Calculated properties

crystal	symmetry	case	method	remark	result
the gas-phase silylation TaF5 + Si2Cl6 → Ta(SiCl3)F4 + SiCl3F	-	-	r²SCAN-D4//ωB97X-D3(BJ)	not checked against measurements	heat of reaction ΔH at 298 K 39.0 kJ mol⁻¹
threefold-coordinated Si atom with one dangling bond and three Si neighbours, near the interface between Al₂O₃ and Si(001)	-	0.5 Å into the Si from interface 2, the lower (001) face of Si against Al2O3, total charge 0, reaction: Si• + H2 → Si-H + H	HSE06	one path at one site in one model; the released atom ends up bonded, not free; this method missed its lab check	energy of the initial state with respect to the neutral dangling bond plus free H₂ 0.16 eV; E_TS − E(DB⁰) − E(H₂, gas) 1.17 eV; energy of the final state with respect to the neutral dangling bond plus free H₂ 0.17 eV; total-energy change from separated reactants to separated products 1.06 eV
near-interface V_N in a pseudomorphic Al₀.₂₅Ga₀.₇₅N/GaN(0001) heterostructure	-	6.2 Å deep in GaN from interface 2, the N-polar (0001̄) face of GaN in contact with Al₀.₂₅Ga₀.₇₅N, 4-fold Ga coordinated	r²SCAN	one site in one model; shallow levels aren't counted	charge state with the lowest formation energy at every Fermi level in the GaN gap 1 e
Pca2₁ HfO₂ with 6.25% Ce on the cation sites	-	(111)-oriented film at -1% biaxial strain, single Hf₃₀Ce₂O₆₄ special quasirandom structure	r²SCAN+rVV10	not checked against measurements	mean static dielectric constant at fixed strain 21.6; film k value (static, out-of-plane, fixed strain) 22.4; average high-frequency dielectric constant ε_∞ 4.88; ε_11^S (static, a = long axis) 19.2; static dielectric constant along b at fixed strain 23.1; ε_c at fixed strain (static, polar axis) 22.4
single gas-phase pair of neutral Ti and Cr atoms	-	lowest electronic state obtained, classical binary collision, repulsive part of the potential only, energy in the centre-of-mass frame	scalar-relativistic CCSD(T)	not checked against measurements; less sure, as one determinant describes the pair poorly	MTCS at 100 eV 2.85 Å²; MTCS at 300 eV 1.78 Å²; MTCS at 1000 eV 0.980 Å²; MTCS at 3000 eV 0.478 Å²
clean Si(001)-(2×1) surface	-	band of the Ge-Si stretch of SiH3 bonded to Ge (mixed with the motion of the slab's own bonds; one mode per cell) at the reacting site after the step SiH4(g) → SiH3* + H* (at neighbouring atoms of two dimers in one row (bare Ge and bare Ge)), computational cell 2.4 nm² in area	PBEsol	not checked against measurements; the product may have lower forms; rough, from few k-points	IR intensity per cell summed over both in-plane directions 0.7 km/mol
gas-phase reaction Cu(hfac)(vtms) + HF → CuF(vtms) + Hhfac	-	hfac: hexafluoroacetylacetonato, vtms: vinyltrimethylsilane	CCSD(T)//PBE0-D3(BJ)	not checked against measurements	heat of reaction at 298 K (ΔH, negative if exothermic) 105.3 kJ mol⁻¹
pristine Ru(0001)	-	ordered monolayer of the alkyne C14H26 (R-C≡CH → RCC* + ½ H2, R = dodecyl), packing density 4.54 molecules/nm², 2 per supercell	BEEF-vdW on rev-vdW-DF2 geometries	not checked against measurements	reaction energy per molecule relative to the uncoated surface and gas-phase molecules (negative = favorable) -2.71 eV; bare-substrate work function 5.23 eV
4H-SiC	P63mc	N on C's site next to interstitial H, on the quasi-cubic site of C, net spin 1 μB at charge +1 and 0 μB at charge 0	HISS	one charge is never the lowest (negative U); such values missed their lab check	photon energy of vertical emission on electron capture at charge +1, if radiative 1.95 eV; vertical photoionization energy for hole emission from charge state +1 1.73 eV
amorphous In-Ga-Zn oxide (In:Ga:Zn = 3:1:2)	-	O atom (bonded to 3 In and 1 Zn at 2.01 to 2.34 Å), defect-free, quenched sample 7	r²SCAN with semicore states	such values missed their lab check; a learned potential made the glass	¹⁷O QCC (C_Q) 4.29 MHz
H-transfer step from adsorbed SiH₂F₂ to the Mo(111) surface, SiH₂F₂* → SiHF₂* + H*	-	-	rev-vdW-DF2	it probably has a faster way to split	Si-H bond length in the transition state (breaking bond) 2.29 Å; abs(ν_imag) at the TS, rigid slab 308 cm-1; Bader charge on the adsorbate in the transition state (net) -0.85 e; ZPE(TS) − ZPE(reactant state) -0.04 eV
B substituting for Si at the metastable form of the coincidence interface of C54 TiSi2(001) with N-terminated wurtzite AlN(000-1)	-	one solute atom per 0.79 nm², matched at 4:9 surface cells, rotated by 0.1°, AlN strained by 2.5% and 1.9%, with a the shortest axis and c the longest	r²SCAN	not checked against measurements; an idealized interface, with no sites tried inside the AlN; the clean interface may be only metastable; the conductor would break within itself first	E_seg^FS, substitutional solute from bulk TiSi₂ to the TiSi₂ fracture surface (negative = bound) -1.50 eV
surface reaction SiH₃CH₃(a) → CH₃(a) + SiH₃(a) on ZrSi₂(021) terminated by Si (cell with c < a < b)	-	-	harmonic transition-state theory on rev-vdW-DF2	this method missed its lab check on barriers	log10 k_f(200 °C) in s⁻¹ 1.0; log10 k_f(300 °C) in s⁻¹ 2.8; log10 k_f(400 °C) in s⁻¹ 4.1; log10 of the reverse rate constant in s⁻¹ at 300 °C, per site at unit coverages -7.4; log10 γ at 300 °C, γ = reaction probability per gas-surface collision -8.9
indium gallium zinc oxide	P2/m	Zn antisite on the In site, cation-ordered structure, lowest-energy configuration for each charge state	DD-r²SCAN	the supercell may bias an open shell's anisotropy; not checked against measurements	slope of the defect formation energy versus biaxial strain in the (001) plane (tensile positive) for charge state 0 111 meV/%; slope of defect formation energy vs. axial tensile strain, uniaxial stress in the [100] direction, q = 0 16 meV/%
Fe_i (intralayer) in free-standing monolayer 2H-MoSe₂	-	-	r²SCAN+rVV10	the same atoms are lower as another defect; not checked against measurements	binding energy of the free neutral atom to the sheet (positive if bound) 1.41 eV
sapphire (aluminum(III) oxide)	-	interstitial C, charge 0, C1 symmetry, local vibrational mode: the highest of 2, mainly a stretch of O-C	r²SCAN	-	fractional contribution of the defect's carbon atom to the kinetic energy of the mode 0.55; fractional contribution to the kinetic energy of the mode from one oxygen atom located 1.31 Å from the defect carbon 0.44; angle between the c axis and the displacement of the defect C atom 61 deg
single gas-phase pair of neutral Mn and Os atoms	-	head-on approach along the lowest potential curve found, at the stated c.m. energy	scalar-relativistic MP2	not checked against measurements; lacks spin-orbit coupling, which matters here	minimum interatomic separation R_min in a collision at 100 eV 1.052 Å
gas-phase dissociation GaBr3(NCMe)⁺ → GaBr3⁺ + MeCN	-	NCMe: acetonitrile	ωB97M-V//ωB97X-D3(BJ)	not checked against measurements	dissociation energy D_0 2.05 eV
amorphous In-Ga mixed oxide with a molar In-to-Ga ratio of 3:1	-	O atom (bonded to 2 In and 1 Ga; 4.00 Å from the defect) at an O vacancy (charge 0; the missing O was bonded to 3 In and 1 Ga; nearest metals Ga at 1.5 Å, In at 1.8 Å, In at 2.4 Å, In at 3.3 Å and Ga at 3.3 Å)	LAK on r²SCAN geometries	such values missed their lab check; a learned potential made the glass	¹⁷O QCC (C_Q) 4.22 MHz
ZnO (wurtzite), Mg content 50% of cation sites	-	(0001) thin film under +2% biaxial strain, one quasirandom Zn₂₄Mg₂₄O₄₈ supercell, monodomain state	LDA	not checked against measurements	elastic constant C11 204 GPa; elastic constant C12 116 GPa; elastic constant C13 110 GPa; elastic constant C33 129 GPa; elastic constant C44 52 GPa
an O vacancy in a stack of monoclinic HfO2(010) between TiN(001) electrodes with 7.5 more O per nm²	-	1.6 Å from the electrode's outer plane at interface 1, at a site bonded to 1 Hf + 1 Ti, 9.4×10¹³ per cm²	r²SCAN	one site in one model; only metastable here	electrons donated by the defect to the electrode (Bader) 0.87; minimum Ti–Hf separation across the vacancy 3.71 Å
amorphous HfO₂/monolayer WS₂ stack	-	O dangling bond (backed by three Hf) (charge -1; 2.0 Å into the amorphous HfO2 from the interface; nearest its centre are O at 0.0 Å, Hf at 2.2 Å and Hf at 2.2 Å) in a stack	PBEsol on HSE06+D3(BJ) geometries	atoms' shifts narrowly missed their lab check; one small model of the interface	defect-induced O 1s BE shift in the initial-state approximation (one atom, 0.0 Å from the defect center) -1.54 eV; defect-induced initial-state Hf 4f binding-energy shift averaged over 2 atoms 2.2 Å from the defect center -0.25 eV; defect-induced Hf 4f BE shift in the initial-state approximation (one atom, 2.3 Å from the defect center) -0.19 eV; defect-induced O 1s BE shift in the initial-state approximation (one atom, 2.6 Å from the defect center) -0.15 eV; defect-induced O 1s BE shift in the initial-state approximation (one atom, 2.8 Å from the defect center) -0.22 eV; defect-induced O 1s BE shift in the initial-state approximation (one atom, 2.9 Å from the defect center) -0.27 eV
methylated amorphous SiO2 (a model of SiOCH), with 2.8 Si-CH3 and 1.4 OH per nm², carrying the product of O-H* + Ru(tmm)(CO)3 → O-Ru(CO)3(tmm·H)*	-	reaction Ru(CO)3(tmm·H)* + H2 → Ru(CO)2(tmm·H)(H2)* + CO, 1.45 nm² of surface per supercell	r²SCAN+rVV10	not checked against measurements; a lower path may exist; one patch of a glass that a learned potential made; the precursor's own reaction is doubtful; the slab may have a lower form	activation barrier from the adsorbed state 1.59 eV; transition-state level, with the zero of energy at the separated reactants 1.53 eV
amorphous HfO₂ surface bearing 6.7 OH groups per nm²	-	reaction [C6H13S]* + HfCl4 → Cl* + [C6H13S]HfCl3 at a full inhibitor layer of hexanethiol (bound by HexSH + OH* → C6H13S* + H2O; 4.2 per nm²), less one molecule per cell,, 10 Pa gas pressure, 1.19 nm² cell	transition-state theory on r²SCAN+rVV10	not checked against measurements; a lower path may exist; from a constrained structure, not a true saddle; in the adsorbed product the ligand only bridges to the surface; one patch of a glass that a learned potential made; the products lie above the transition state; the separated products may be too high; the top may be a constrained point on the way into the layer; with estimated vibrations	log10 of the net turnover frequency in s⁻¹ at 150 °C, neglecting competing reactions -5.1; log10 of the net turnover frequency in s⁻¹ at 250 °C, neglecting competing reactions -0.7; log10 of the net turnover frequency in s⁻¹ at 350 °C, neglecting competing reactions 1.7